Compound & Symmetry & measured & Theory & Remark & ΔHf [eV/atom] \\
\hline
Nb4Ru5Co & C2/m & - & optPBE-vdW & doubtful: it includes the strain energy of another functional's geometry & -0.22 \\
Hf2RhZn & P4/mmm & - & r2SCAN meta-GGA & - & -0.55 \\
PuOF & P4/nmm & - & rMS-RPBEl & doubtful: it includes the strain energy of another functional's geometry & -3.20 \\
Be3HgTe3S & R3m & - & MACE-MPA-0 (machine-learned potential) & - & -0.34 \\
SiSe2 & P2_1/c & SiSe2 (phase not stated): formation enthalpy = -177.6 kJ/mol (single crystal, 298.15 K, fluorine combustion calorimetry) & HSE06 hybrid DFT & doubtful: it includes the strain energy of another functional's geometry & -0.52 \\
Sr4Pd8InGa3 & Fmm2 & - & r2SCAN meta-GGA & - & -0.73 \\
CsRb2Au3SbAs & R3m & - & r2SCAN meta-GGA & - & -0.60 \\
Y2Sc4As3Te3 & P-1 & - & DFT (PBEsol) & - & -1.42 \\
TiTa2NbC4 & P4mm & - & BEEF-vdW & doubtful: it includes the strain energy of another functional's geometry & -0.72 \\
Ti2Co2Cu & P4/mbm & - & DFT (PBEsol) & - & -0.26 \\
Mg3RhCu2 & P-3m1 & - & r2SCAN meta-GGA & - & -0.22 \\
PtPd4Bi & C2/m & - & HSE06 hybrid DFT & doubtful: it includes the strain energy of another functional's geometry & -0.31 \\